| Crystal | Case | Method | Remark | Result |
|---|---|---|---|---|
| the reaction cyclo[C(CH3)(Si)CHCHCHCH]* → (MeCp)* + Si* on Sc/Si-terminated ScSi(010) (axes c < a < b) | - | optB88-vdW//rev-vdW-DF2 | not checked against measurements | ΔE of reaction with adsorbates at infinite separation -1.67 eV |
| dissociation of SiH3OC(CF3)(CHC(CF3)(O))* into hfac* and SiH3* on the Ir(111) surface | hfac: hexafluoroacetylacetonate | RPBE//rev-vdW-DF2 | not checked against measurements | ΔE of reaction with adsorbates at infinite separation 0.10 eV |
| surface reaction Ti(cyclo[CCHCHCHCHCH])(C6H6)(ads) → Ti(C6H6)(ads) + cyclo[CCHCHCHCHCH](ads) on Ti5Si3(0001) with Si/Ti termination | - | r2SCAN+rVV10//rev-vdW-DF2 | this method puts whole depositions too far uphill; run without spin, with rev-vdW-DF2's change with spin added; the program warned about an electronic state | ΔE of reaction with adsorbates at infinite separation 0.27 eV |
| formation of AlCl* and CH3CH(CH2)CH3* from Al(CH3CH(CH2)CH3)Cl* on the Ni2Al3(10-11) surface terminated by aluminum | - | optB88-vdW//rev-vdW-DF2 | this method puts whole depositions too far uphill | ΔE of reaction with adsorbates at infinite separation -0.39 eV |
| H-covered Si(001)-(2×1) with unrebonded SB step edges, apart from the reacting sites | reaction SbH3(g) → SbH2* + H* (dissociative adsorption) at two neighbouring atoms of a step's edge (bare Si and bare Si), cell cross-section 4.73 nm² parallel to the surface | HSE06-D3(BJ)//r2SCAN+rVV10 | not checked against measurements | reaction energy ΔE, separated reactants → product -2.94 eV |
| dissociation of adsorbed AlH2(N(CH3)3) into adsorbed AlH2 and adsorbed N(CH3)3 on Al/Ru-terminated RuAl(110) | - | r2SCAN+rVV10//rev-vdW-DF2 | this method puts whole depositions too far uphill; the slab's lower magnetic state isn't used | ΔE of reaction with adsorbates at infinite separation 0.61 eV |
| H-terminated AlN(0001) | reaction InCH3(g) + H* → InH(CH3)* (insertion in a surface bond) at a surface Al atom, H coverage of 3/4 monolayer, surface supercell of 1.00 nm² | RPBE//r2SCAN+rVV10 | not checked against measurements; other bonds change too | reaction energy ΔE, separated reactants → product -1.57 eV |
| reaction SiH4* → SiH3* + H* on Si-terminated IrSi(011) (axes b < a < c) precovered with 4.4 PF3 per nm² | 1.57 nm² of surface per periodic cell | optB88-vdW//rev-vdW-DF2 | not checked against measurements; an adsorbed state may be short-lived | ΔE of reaction with adsorbates at infinite separation -0.37 eV |